Computed values

amorphous InGaZnO4 cooled from the melt at 3 K/ps, In atom (with a share of the trapped electrons; neighbours O at 2.10, 2.19, 2.22 and 2.27 Å; nearest metal Ga at 2.71 Å; 1.64 Å from the defect) at an O vacancy holding one H (charge -1; as H on metal; the missing O was bonded to 1 In and 2 Ga; nearest metals Ga at 1.6 Å, In at 1.6 Å, Ga at 2.2 Å, In at 3.1 Å and Ga at 3.6 Å)
functional: r²SCAN
remark: not checked against measurements; a learned potential made the glass; metals trap two of the electrons, and in HSE06 such forms are almost never as stable as charge +1; without the cell's charged background, about 0.2 eV higher per unit of positive charge; with the core hole its sign may differ
initial-state In 1s core-level binding energy shift relative to the In average in the defect-free film: -0.10 eV
initial-state In 1s core-level binding energy shift relative to the same atom in the defect-free structure: 0.25 eV